DFT results

r2SCAN+SOC run on NaAgGa2S4 in I-4 finished: valence-band spin splitting Δ_v = 22 meV, conduction band spin-splitting energy = 0.00 meV
r2SCAN+SOC run on (C6H10O4N2)Cl2 in P-1 finished: valence-band spin splitting Δ_v = 0.00 meV, spin-splitting parameter α of the valence band = 0.00 eV Å, conduction band spin-splitting energy = 0.00 meV, conduction-band spin-splitting coefficient α = 0.00 eV Å
r2SCAN+SOC run on Sr14Nb6O29 in P1 finished: valence-band spin splitting Δ_v = 0.00 meV, conduction band spin-splitting energy = 0.00 meV
r2SCAN+SOC run on C26H32N8O6S2 in P-1 finished: valence-band spin splitting Δ_v = 0.00 meV, spin-splitting parameter α of the valence band = 0.00 eV Å, conduction band spin-splitting energy = 0.00 meV, conduction-band spin-splitting coefficient α = 0.00 eV Å
r2SCAN+SOC run on Tl5BiS4 in C2/m finished: valence-band spin splitting Δ_v = 0.00 meV, spin-splitting parameter α of the valence band = 0.00 eV Å, conduction band spin-splitting energy = 0.00 meV, conduction-band spin-splitting coefficient α = 0.00 eV Å
r2SCAN+SOC run on Na2HfWO6 in R-3 finished: valence-band spin splitting Δ_v = 0.00 meV, spin-splitting parameter α of the valence band = 0.00 eV Å, conduction band spin-splitting energy = 0.00 meV, conduction-band spin-splitting coefficient α = 0.00 eV Å
r2SCAN+SOC run on RaPbCl4 in P4/mmm finished: valence-band spin splitting Δ_v = 0.00 meV, spin-splitting parameter α of the valence band = 0.00 eV Å, conduction band spin-splitting energy = 0.00 meV, conduction-band spin-splitting coefficient α = 0.00 eV Å
r2SCAN+SOC run on NaH3As2O7 in C2/m finished: valence-band spin splitting Δ_v = 0.00 meV, spin-splitting parameter α of the valence band = 0.00 eV Å, conduction band spin-splitting energy = 0.00 meV, conduction-band spin-splitting coefficient α = 0.00 eV Å
r2SCAN+SOC run on Cd2UWO8 in Cmmm finished: valence-band spin splitting Δ_v = 0.00 meV, spin-splitting parameter α of the valence band = 0.00 eV Å, conduction band spin-splitting energy = 0.00 meV, conduction-band spin-splitting coefficient α = 0.00 eV Å
r2SCAN+SOC run on CsCaVS4 in P21/m finished: valence-band spin splitting Δ_v = 0.00 meV, spin-splitting parameter α of the valence band = 0.00 eV Å, conduction band spin-splitting energy = 0.00 meV, conduction-band spin-splitting coefficient α = 0.00 eV Å
r2SCAN+SOC run on AgCuHgSiS4 in I-4 finished: valence-band spin splitting Δ_v = 1 meV, spin-splitting parameter α of the valence band = 0.10 eV Å, conduction band spin-splitting energy = 0.00 meV
r2SCAN+SOC run on LiTlThSe3 in Cmcm finished: valence-band spin splitting Δ_v = 0.00 meV, spin-splitting parameter α of the valence band = 0.00 eV Å, conduction band spin-splitting energy = 0.00 meV, conduction-band spin-splitting coefficient α = 0.00 eV Å
r2SCAN+SOC run on phosgenite (lead chlorocarbonate) finished: valence-band spin splitting Δ_v = 0.00 meV, spin-splitting parameter α of the valence band = 0.00 eV Å, conduction band spin-splitting energy = 0.00 meV, conduction-band spin-splitting coefficient α = 0.00 eV Å
r2SCAN+SOC run on C14H12O4S in Cc finished: valence-band spin splitting Δ_v = 0.00 meV, conduction band spin-splitting energy = 0.00 meV
r2SCAN+SOC run on Rb3Na2I3Cl2 in I4/mmm finished: valence-band spin splitting Δ_v = 0.00 meV, spin-splitting parameter α of the valence band = 0.00 eV Å, conduction band spin-splitting energy = 0.00 meV, conduction-band spin-splitting coefficient α = 0.00 eV Å
r2SCAN+SOC run on Na6HfO5 in I4mm finished: valence-band spin splitting Δ_v = 0.00 meV, conduction band spin-splitting energy = 0.00 meV
r2SCAN+SOC run on Rb3NaHg2H8 in P-3m1 finished: valence-band spin splitting Δ_v = 0.00 meV, spin-splitting parameter α of the valence band = 0.00 eV Å, conduction band spin-splitting energy = 0.00 meV, conduction-band spin-splitting coefficient α = 0.00 eV Å
r2SCAN+SOC run on CsLiCeCl6 in P-31c finished: valence-band spin splitting Δ_v = 0.00 meV, spin-splitting parameter α of the valence band = 0.00 eV Å, conduction band spin-splitting energy = 0.00 meV, conduction-band spin-splitting coefficient α = 0.00 eV Å
r2SCAN+SOC run on silver hexafluoroarsenate(V) (AgAsF6) in R-3 finished: valence-band spin splitting Δ_v = 0.00 meV, spin-splitting parameter α of the valence band = 0.00 eV Å, conduction band spin-splitting energy = 0.00 meV, conduction-band spin-splitting coefficient α = 0.00 eV Å
r2SCAN+SOC run on potassium tetrahydroborate (KBH4) in P4_2/nmc finished: valence-band spin splitting Δ_v = 0.00 meV, spin-splitting parameter α of the valence band = 0.00 eV Å, conduction band spin-splitting energy = 0.00 meV, conduction-band spin-splitting coefficient α = 0.00 eV Å
r2SCAN+SOC run on Na2NiO2 in Cmc2_1 finished: valence-band spin splitting Δ_v = 0.00 meV, conduction band spin-splitting energy = 2 meV
r2SCAN+SOC run on Ca4TiSn3Si4O20 in P-1 finished: valence-band spin splitting Δ_v = 0.00 meV, spin-splitting parameter α of the valence band = 0.00 eV Å, conduction band spin-splitting energy = 0.00 meV, conduction-band spin-splitting coefficient α = 0.00 eV Å
r2SCAN+SOC run on CsBe2(HPO4)(PO4) in P-1 finished: valence-band spin splitting Δ_v = 0.00 meV, spin-splitting parameter α of the valence band = 0.00 eV Å, conduction band spin-splitting energy = 0.00 meV, conduction-band spin-splitting coefficient α = 0.00 eV Å
r2SCAN+SOC run on C2H10Li2N2O8S2 in C2/c finished: valence-band spin splitting Δ_v = 0.00 meV, spin-splitting parameter α of the valence band = 0.00 eV Å, conduction band spin-splitting energy = 0.00 meV, conduction-band spin-splitting coefficient α = 0.00 eV Å
r2SCAN+SOC run on magnesium indium sulfide (MgIn2S4) in I-42m finished: valence-band spin splitting Δ_v = 0.00 meV, conduction band spin-splitting energy = 0.00 meV
r2SCAN+SOC run on Cu2AsBr5 in P1 finished: valence-band spin splitting Δ_v = 20 meV, spin-splitting parameter α of the valence band = 0.10 eV Å, conduction band spin-splitting energy = 13 meV, conduction-band spin-splitting coefficient α = 0.09 eV Å
r2SCAN+SOC run on Ca5Si2As6 in Pbam finished: valence-band spin splitting Δ_v = 0.00 meV, spin-splitting parameter α of the valence band = 0.00 eV Å, conduction band spin-splitting energy = 0.00 meV, conduction-band spin-splitting coefficient α = 0.00 eV Å
r2SCAN+SOC run on Sillén-type BaBiO2Br in Cmcm finished: valence-band spin splitting Δ_v = 0.00 meV, spin-splitting parameter α of the valence band = 0.00 eV Å, conduction band spin-splitting energy = 0.00 meV, conduction-band spin-splitting coefficient α = 0.00 eV Å
r2SCAN+SOC run on TlTaV2O8 in Pnma finished: valence-band spin splitting Δ_v = 0.00 meV, spin-splitting parameter α of the valence band = 0.00 eV Å, conduction band spin-splitting energy = 0.00 meV, conduction-band spin-splitting coefficient α = 0.00 eV Å
r2SCAN+SOC run on Na3Li2IO6 in C2/m finished: valence-band spin splitting Δ_v = 0.00 meV, spin-splitting parameter α of the valence band = 0.00 eV Å, conduction band spin-splitting energy = 0.00 meV, conduction-band spin-splitting coefficient α = 0.00 eV Å
r2SCAN+SOC run on C16H12Br2F2S2 in P-1 finished: valence-band spin splitting Δ_v = 0.00 meV, spin-splitting parameter α of the valence band = 0.00 eV Å, conduction band spin-splitting energy = 0.00 meV, conduction-band spin-splitting coefficient α = 0.00 eV Å
r2SCAN+SOC run on Cs2NaPO4 in P21/m finished: valence-band spin splitting Δ_v = 0.00 meV, spin-splitting parameter α of the valence band = 0.00 eV Å, conduction band spin-splitting energy = 0.00 meV, conduction-band spin-splitting coefficient α = 0.00 eV Å